DFT results

trigonal NbPV (P31m) | DFT-r2SCAN | electronic density of states near the Fermi level (within about 0.4 eV): 0.606 states/eV per atom
B2 IrAl (Pm-3m), Pb substituting for Al, 6.25% Pb | DFT-r2SCAN | electronic density of states near the Fermi level (within about 0.4 eV): 0.491 states/eV per atom
orthorhombic Ga3La2Pt4Y (C222), substitutional Pb on the Ga site (8-fold site), substitution level 1/9 | DFT-PBEsol | electronic density of states near the Fermi level (within about 0.4 eV): 0.638 states/eV per atom
Sn2Ge2Si3C (Pm) | DFT (LDA) | electronic density of states near the Fermi level (within about 0.4 eV): 0.134 states/eV per atom
tetragonal GeNbSi3W (P4mm), neutral antisite W on the Nb sublattice, 24-atom supercell | DFT-HSE06 | electronic density of states near the Fermi level (within about 0.4 eV): 0.197 states/eV per atom
Ni3AgCoCuSn2 (Pm) | WC | electronic density of states near the Fermi level (within about 0.4 eV): 0.842 states/eV per atom | spin polarisation of the electronic states near the Fermi level: -24.51 % | maximum site-projected spin moment: 0.768 Bohr magnetons
tetragonal HfN5Ti4 (I4/mmm) | DFT-HSE06 | electronic density of states near the Fermi level (within about 0.4 eV): 0.334 states/eV per atom
monoclinic CuS4W (C2/c) | DFT (LDA) | electronic density of states near the Fermi level (within about 0.4 eV): 0.499 states/eV per atom
orthorhombic CLaSc (Pmmn), substitutional Sr on the La site, substitution level 1/12 | r2SCAN+D3(BJ)-ATM | electronic density of states near the Fermi level (within about 0.4 eV): 0.770 states/eV per atom
Nb2WCrC2 (P4mm), neutral Cr vacancy, 24-atom cell | DFT-r2SCAN | electronic density of states near the Fermi level (within about 0.4 eV): 0.420 states/eV per atom
La2Cu3Ga4Al (P-4m2), neutral La-on-Ga antisite (site 1 of 3), 30-atom cell | DFT-r2SCAN | electronic density of states near the Fermi level (within about 0.4 eV): 0.423 states/eV per atom
hexagonal BCaPdPt3 (P6/mmm) | DFT-r2SCAN | electronic density of states near the Fermi level (within about 0.4 eV): 0.406 states/eV per atom
orthorhombic S3SeW6 (Amm2) | rVV10 | electronic density of states near the Fermi level (within about 0.4 eV): 0.782 states/eV per atom | E_mix (ref. W3S2 and W3Se2, both I4/mmm): 2.461 meV per atom
CoPt3 (Pm-3m), Al substituting for Co, 1 in 8 | DFT-PBEsol | electronic density of states near the Fermi level (within about 0.4 eV): 1.268 states/eV per atom | spin polarisation of the electronic states near the Fermi level: -41.59 % | total spin moment ms of the cell: 18.99 Bohr magnetons | maximum site-projected spin moment: 1.914 Bohr magnetons
rhombohedral Cr3Ge2Mo3 (R32) | DFT-PBEsol | electronic density of states near the Fermi level (within about 0.4 eV): 0.675 states/eV per atom
tetragonal Ba4Ga (I4/m), neutral H in an interstitial position, 25-atom supercell | DFT-PBEsol | electronic density of states near the Fermi level (within about 0.4 eV): 1.010 states/eV per atom
cubic Co7Mn (Fm-3m), neutral He in an interstitial position, 32-atom supercell | DFT-r2SCAN | electronic density of states near the Fermi level (within about 0.4 eV): 0.706 states/eV per atom | spin polarisation of the electronic states near the Fermi level: -59.62 % | total spin moment ms of the cell: 63.57 Bohr magnetons | maximum site-projected spin moment: 3.397 Bohr magnetons
monoclinic Mo3NbS7Se (Pm) | GFN1-xTB (tight binding) (remark: doubtful: it relaxed to a cell whose proportions differ from the given one's by over 8%) | electronic density of states near the Fermi level (within about 0.4 eV): 0.400 states/eV per atom
rhombohedral Hf2Mg2Pt3 (R-3m), substitutional Ta on the Hf site, substitution level 1/8 | DFT-PBEsol | electronic density of states near the Fermi level (within about 0.4 eV): 0.490 states/eV per atom
orthorhombic Al3Hf2Ti2 (Cmmm), substitutional Na on the Hf site, substitution level 1/8 | GAM | electronic density of states near the Fermi level (within about 0.4 eV): 0.693 states/eV per atom
cubic GaNi4Zr (F-43m), neutral antisite Zr on the Ni sublattice, 24-atom supercell | DFT-r2SCAN | electronic density of states near the Fermi level (within about 0.4 eV): 0.675 states/eV per atom
trigonal Al6Ge2Pd (P31m), neutral H in an interstitial position, 27-atom supercell | DFT-HSE06 | electronic density of states near the Fermi level (within about 0.4 eV): 0.242 states/eV per atom
SnPt2S2Se4 (C2/m), neutral Pt-on-S antisite, 27-atom cell | rVV10 (remark: doubtful: the average over energy may be far from the value at the Fermi level itself, and can even change the other way) | electronic density of states near the Fermi level (within about 0.4 eV): 0.155 states/eV per atom
tetragonal GaIn2SeTe2 (I4mm), neutral antisite Se on the Te sublattice (next to 1 Ga and 5 In), 30-atom supercell | r2SCAN+D3(BJ) | electronic density of states near the Fermi level (within about 0.4 eV): 0.412 states/eV per atom